Mo<sub>5</sub>TiV<sub>6</sub> (010) [#65] (19.4 Å thin film) was studied in PBEsol, where its work function equals 4.76 eV.